At the rev-vdW-DF2 level, Ti adsorbed on the Al-terminated γ-TiAl(110) surface (remark: this method missed its lab check) shows a formation energy relative to the Ti bulk phase of 0.58 eV.
According to RPBE//rev-vdW-DF2, SiHOC(CF3)(CHC(CF3)(O)) adsorbed on Ir(111) (remark: the same calculation in rev-vdW-DF2 missed its lab check) has an E_form relative to H2O, CH4, SiH4, HF and H2 gases of 10.31 eV.
At the r2SCAN+rVV10//rev-vdW-DF2 level, SiH2F adsorbed on Si-terminated TaSi2(10-12) (remark: the same calculation in rev-vdW-DF2 missed its lab check) shows a formation energy (gas-phase references: HF, SiH4, H2) of -2.12 eV.
According to HSE06 (relaxed in HSE06), Cl at an interstitial site in low-density amorphous InGaZnO4, ρ = 4.75 g cm⁻³ (position occupied in the -1 charge state by chloride, with bond distances of 2.47 Å (In–Cl) and 2.80 Å (Zn–Cl), ε_F at the CBM, Cl chemical potential taken from ½Cl2) (remark: a learned potential made the glass; not checked against measurements; one site in one model) has a charged-state formation energy (q = -1) of -2.00 eV.
At the rev-vdW-DF2 level, cyclo[CH(O)CH2CH2CHCHCH2CH2CH] adsorbed on Ru(0001) (remark: this method missed its lab check) shows a formation energy (gas-phase references: H2O, CH4, H2) of 6.19 eV.
According to r2SCAN+rVV10//rev-vdW-DF2, CHCHCH on Mo(110) (remark: the same calculation in rev-vdW-DF2 missed its lab check) has an energy of formation from CH4(g) and H2(g) of 1.92 eV.
At the r2SCAN+rVV10//rev-vdW-DF2 level, CH2CCHC(CH2)O adsorbed on Si-terminated PtSi(011) (axes b < a < c) (remark: the same calculation in rev-vdW-DF2 missed its lab check) shows a formation energy (gas-phase references: CH4, H2O, H2) of 5.09 eV.
According to r2SCAN+rVV10//rev-vdW-DF2, SiH2CH3 adspecies on the Si termination of NiSi2(111) (remark: the same calculation in rev-vdW-DF2 missed its lab check) has a formation energy (gas-phase references: CH4, SiH4, H2) of -0.58 eV.
According to RPBE//rev-vdW-DF2, Ir(PF3)2 on the silicon-terminated IrSi(011) surface, Miller index referred to axes b < a < c (remark: the same calculation in rev-vdW-DF2 missed its lab check) has a formation energy taking Ir(s), HF(g), PH3(g) and H2(g) as the reference states of -3.82 eV.
According to DFT-HSE06, an N vacancy near the interface of a SiO2 layer on top of Si3N4 (at a depth of 1.1 Å in amorphous SiO2 from interface 1, 3-fold coordinated by Si, E_F = E_VBM of a-Si3N4, relative to molecular N2) (remark: one site in one model; probably a metastable form; not checked against measurements) has a ΔH_f (q = 0) of 4.12 eV.
At the HISS level, F on O's site in amorphous In-Ga-Zn oxide (In:Ga:Zn = 5:1:6) (at an O site originally bonded to Zn at 1.97 Å, In at 2.05 Å, In at 2.12 Å, Zn at 2.33 Å, Fermi level at the conduction band minimum, against ½F2 and ½O2) (remark: a learned potential made the glass; not checked against measurements; one site in one model) shows a charged-state formation energy (q = +1) of -0.98 eV.
At the DFT-r2SCAN level, O-vacancy defect near the interface of an amorphous HfO2 film on amorphous In2O3 (distance to interface 2 = 0.3 Å, in a-In2O3, neighbors 2 × Hf, 2 × In, E_F − E_VBM(a-In2O3) = 0, μ from the O2 molecule) (remark: one site in one model; not checked against measurements) shows a ΔH_f (q = 0) of 4.54 eV.
At the DD-PBE0 level, a single H2O inserted into amorphous In-Ga-Zn oxide (2:1:1 cation ratio) as an intact molecule or an OH pair (at a site beside a void where it rests at charge 0 as two hydroxyls, with O bonded to In at 2.14 Å, In at 2.14 Å, and O bonded to Zn at 2.06 Å, In at 2.12 Å, Fermi level at the conduction band minimum, against water vapour) (remark: a learned potential made the glass; not checked against measurements, and a related check on crystals missed; without dispersion; one site in one model) shows a charged-state formation energy (q = 0) of -0.87 eV.
At the HISS level, interstitial O near the interface of amorphous Al2O3 on amorphous InGaZnO4 (1.5 Å into the amorphous InGaZnO4 from interface 1, bonded to 1 O at charge +2, bonded to 1 Al + 1 Ga at charge -2, Fermi level at the VBM of amorphous InGaZnO4, against O2 molecules) (remark: one site in one model; includes a wider rearrangement of the stack; not converged with the cell's size; not checked against measurements) shows a ΔH_f (q = +1) of -0.75 eV.
At the rev-vdW-DF2 level, CHNH/RhSi(011) (MnP-type, Si-terminated, axes b < a < c) (remark: this method missed its lab check) shows a formation energy (gas-phase references: CH4, NH3, H2) of 1.27 eV.
At the optB88-vdW//rev-vdW-DF2 level, CCN adsorbed on CoAl(110) exposing both Al and Co atoms (remark: the same calculation in rev-vdW-DF2 missed its lab check) shows a formation energy (gas-phase references: CH4, NH3, H2) of 3.77 eV.